Simulation summary

According to r²SCAN+rVV10, the band of the bend of CH bonded to two C and Ru (mixed with the C-C stretch of CH bonded to two C and Ru; C-C stretch of CH bonded to two C; the 4th highest in wavenumber of 6 such; 2 modes per cell) at the reacting site before the step C5H5* + H* → CpH (earlier: CpH dissociates at a bond to H) on bare ruthenium (0001) substrate (A$_{cell}$ = 1.0 nm²) (remark: such values missed their lab check in r2SCAN+rVV10) has a lowest harmonic frequency in the band of 949 cm-1 and a max. harmonic freq. in the band of 961 cm-1.
At the r²SCAN+rVV10 level, the band of the Si-O stretch of OH bonded to Si (mixed with the motion of the slab's own bonds; 4 modes per cell) at the reacting site after the step In-O-H* + HfCl4 → In-O-HfCl3* + HCl (earlier: InMe3 binds at O-H and loses Me as CH4, then H2O replaces the grafted group's Me with OH, releasing CH4 (twice)) on α-cristobalite SiO$_2$(101) slab bearing 4.9 single silanols (≡Si-OH) per square nanometer of surface (A$_{cell}$ = 1.6 nm²) (remark: such values missed their lab check in r2SCAN+rVV10; the product may have lower forms) shows a lowest harmonic frequency in the band of 960 cm-1, a max. harmonic freq. in the band of 984 cm-1, a harmonic IR band position for out-of-plane polarization of 976 cm-1 and an IR frequency in the harmonic approximation, with the E-field along the surface of 967 cm-1.
According to r²SCAN+rVV10, the band of the wag of NH2 bonded to Hf (mixed with the torsion of NH2 bonded to Hf; 3 modes per cell) at the reacting site after the step N-HfCl(NH2)2* + NH3 → N-Hf(NH2)3* + HCl (earlier: HfCl4 binds at N-H and loses Cl as HCl, then NH3 replaces the grafted group's Cl with NH2, releasing HCl (twice)) on NH$_2$/NH-terminated β-Si$_3$N$_4$(0001) (6.0 NH$_2$ nm⁻², 6.0 NH nm⁻²) (A$_{cell}$ = 1.5 nm²) (remark: such values missed their lab check in r2SCAN+rVV10; the product may have lower forms; less sure, as it couples to atoms that were held) has a lowest harmonic frequency in the band of 423 cm-1 and a max. harmonic freq. in the band of 482 cm-1.
At the r²SCAN+rVV10 level, the band of the wag of NH2 bonded to Ga (2 modes per cell) at the reacting site before the step N-H* + SiMe3(NMe2) → N-SiMe3* + HNMe2 on GaN(10-10), with one NH2 on each top Ga and one H on each top N (1.0 nm² cell) shows a lowest harmonic frequency in the band of 694 cm-1 and a max. harmonic freq. in the band of 702 cm-1.
At the r²SCAN+rVV10 level, the band of the antisymmetric Co-C stretch of CH bonded to two C and Co (2 modes per cell) at the reacting site after the step CoCp(CO)2 → Co(C5H5)(CO)* + CO* on bare rhodium (111) substrate (A$_{cell}$ = 1.0 nm²) (remark: such values missed their lab check in r2SCAN+rVV10; the product may have lower forms) shows a lowest harmonic frequency in the band of 354 cm-1 and a max. harmonic freq. in the band of 387 cm-1.
At the r²SCAN+rVV10 level, the band of the Al-O stretch of OH bonded to two Al (mixed with the bend of OH bonded to two Al; 3 modes per cell) at the reacting site after the step O-H* + O-MoF5* → (O)2MoF4* + HF (earlier: MoF6 binds at O-H and loses F as HF) on α-Al$_2$O$_3$(0001) (hydroxylated, bridging OH: 15.3 nm⁻²) (A$_{cell}$ = 1.4 nm²) (remark: such values missed their lab check in r2SCAN+rVV10; the product may have lower forms; less sure, as it couples to atoms that were held) shows a lowest harmonic frequency in the band of 701 cm-1 and a max. harmonic freq. in the band of 719 cm-1.
According to r²SCAN+rVV10, the band of the Al-N stretch of NH2 bonded to Al and Mo (mixed with the wag of NH2 bonded to Al; 2 modes per cell) at the reacting site after the step N-H* + MoO2Cl2 → N-MoO2Cl* + HCl on AlN(10$\bar{1}$0) with all Al on-top sites singly occupied by NH$_2$ and all N on-top sites by H (A$_{cell}$ = 0.9 nm²) (remark: the product may have lower forms; less sure, as it couples to atoms that were held) has a lowest harmonic frequency in the band of 636 cm-1 and a max. harmonic freq. in the band of 650 cm-1.
According to r²SCAN+rVV10, the band of the antisymmetric N-C stretch of CH3 bonded to N (3 modes per cell) at the reacting site after the step S-H* + Hf(NMe2)4 → S-Hf(NMe2)3* + HNMe2 on germanium (100)-(2×1) surface with one SH group and one hydrogen atom per dimer and the groups lined up on one side of the row (A$_{cell}$ = 1.3 nm²) (remark: the product may have lower forms) has a lowest harmonic frequency in the band of 1177 cm-1 and a max. harmonic freq. in the band of 1182 cm-1.
According to r²SCAN+rVV10, the band of the skeletal bend at Mo bonded to Cl and three O (mixed with the torsion of OH bonded to Si; 2 modes per cell) at the reacting site after the step O-H* + MoO2Cl2 → O-MoO2Cl* + HCl on OH–Si(111) with one OH on every atop site (A$_{cell}$ = 1.2 nm²) (remark: an idealized termination; the product may have lower forms) has a lowest harmonic frequency in the band of 326 cm-1 and a max. harmonic freq. in the band of 346 cm-1.
According to r²SCAN+rVV10, the band of the antisymmetric Ru-C stretch of CH bonded to two C and Ru (mixed with the skeletal bend at CH bonded to two C and Ru; 2 modes per cell) at the reacting site after the step RuCp2 → Ru(C5H5)* + C5H5* on bare aluminum (111) substrate (A$_{cell}$ = 1.1 nm²) (remark: such values missed their lab check in r2SCAN+rVV10; the product may have lower forms) has a lowest harmonic frequency in the band of 328 cm-1 and a max. harmonic freq. in the band of 339 cm-1.